DFT results

* Mg4SeSTe2 (P1): DFT-PBEsol mean atomic volume 28.5 Å3/atom
* ordered TiS0.8Se1.2 (Cm), 47% unlike-species pairs, Cm ordering: r2SCAN+D3(BJ) calculated E_gap 0.00 eV
* Mg3S2Se (R3m): HSE12s calculated E_gap 3.88 eV
* PbZnSbF (P4/nmm): DFT-r2SCAN formation energy from the elements -0.95 eV atom⁻¹
* Ta2Cr3Ru (R-3m): DFT-HSE06 density of states N(E) averaged over approximately EF ± 0.2 eV 0.717 states/eV per atom
* Zr3PtNiMnAl3 (P-6): PBEsol+DMFT largest screened d-shell local moment in the paramagnetic phase 0.466 Bohr magnetons, maximum instantaneous local moment of a d shell 2.004 Bohr magnetons, quasiparticle mass enhancement 1.188
* Co8Ag (I4/mmm): DFT-r2SCAN magnetization M 1.67 μB per atom
* Y3PdNiCuAl3 (P-6): DFT-r2SCAN bulk modulus B0 94 GPa